DFT results

[HSE] GaAu4Hf, (100)-cut slab, thickness ≈ 7 Å, indexed as {110} in the underlying tetragonal cell, Pd substituted for the outermost Au: density of electronic states g(E) within roughly 0.2 eV on either side of the Fermi level = 0.380 states/eV per atom
[HISS+SOC] W3Ta(100) surface (Immm), 9.5-Å-thick slab: density of electronic states g(E) within roughly 0.2 eV on either side of the Fermi level = 0.426 states/eV per atom